Calculated properties

## monoclinic Al1 Co3 O6 (C2/m)
HSE06 results
maximum magnitude of the atomic-sphere moment μ(Co): 2.85 Bohr magnetons
maximum magnitude of the atomic-sphere moment μ(O): 0.39 Bohr magnetons